Simulation summary

Formula & Space group & Case & Method & Remark & Result \\
\hline
Sr3LaRhO6 & R-3c & (10-11) surface, ending in half a plane of Rh over O & DFT-r2SCAN & - & perpendicular relaxation of the outermost rhodium atoms away from the slab's central plane -0.22 Å \\
MgSeO4 & Cmcm & C on O's site, site 8g at 0.25 0.47 0.25, in equilibrium with the phases into which the crystal would decompose & r2SCAN with HSE06 band edges & - & defect formation energy at the valence band maximum (q = +2) 1.13 eV; defect formation energy at the valence band maximum (q = +1) 3.11 eV; defect formation energy at the valence band maximum (q = 0) 8.07 eV; defect formation energy at the valence band maximum (q = -1) 14.11 eV; defect formation energy at the valence band maximum (q = -2) 19.71 eV \\
rhombohedral titanium(IV) sulfide (TiS₂) & R3̄m & Ta replacing Ti (Ta_Ti), under the most favorable growth conditions for the defect & r2SCAN+rVV10 with HSE06 band edges & - & defect formation energy at the valence band maximum (q = +1) -0.21 eV; defect formation energy at the valence band maximum (q = 0) 0.44 eV \\
cubic Ni₂GaO₄(111) slab & Fd3̄m & a half layer of Ni termination above Ga & DFT-r2SCAN & - & surface energy 1.79 J/m² \\
tetragonal Cu₂BeGeS₄(001) slab & I4̄2m & a half layer of Cu termination above 2 S, from the bulk band edges & DFT-HSE06 & - & E_vac − E_VBM 5.03 eV \\
LaYCuSi3 & Fmmm & (001) surface, ending in half a plane of La over 2 Si & DFT-r2SCAN & - & direction-averaged surface stress (tensile positive) 1.3 N/m \\
baddeleyite-type hafnium dioxide & - & complex of Ca replacing Hf and Ti replacing Hf (Ca_Hf–Ti_Hf) & DFT-HSE06 & the host may rearrange around Ca_Hf–Ti_Hf(+2); the host may rearrange around Ca_Hf(0) & binding energy Eb (isolated defects minus complex) for Fermi level at the host's own trapped hole's level 0.68 eV \\
monoclinic Cu₂ZnGeTe₃S & Cm & Sb replacing Ge (Sb_Ge), under the most favorable growth conditions for the defect & r2SCAN+rVV10 with HSE06 band edges & further charges may be stable & defect formation energy at the valence band maximum (q = +1) 0.78 eV; defect formation energy at the valence band maximum (q = 0) 1.05 eV; defect formation energy at the valence band maximum (q = -1) 1.60 eV \\